DFT results

| formula | symmetry | method | calculated minimum direct energy gap [eV] | Hill shear modulus [GPa] | Young's modulus (Voigt–Reuss–Hill average) [GPa] | elastic tensor component C11 [GPa] | elastic tensor component C12 [GPa] | elastic tensor component C13 [GPa] | experiment |
|---|---|---|---|---|---|---|---|---|---|
| strontium molybdate | I41/amd, No. 141 | HSE06 | 5.551 | 23.34 | 62.35 | 120.4 | 20.18 | 37.47 | SrMoO4 (I41/a): shear modulus = 33.4 GPa (Hill average from single-crystal elastic constants, ultrasonic pulse), Young's modulus = 87 GPa |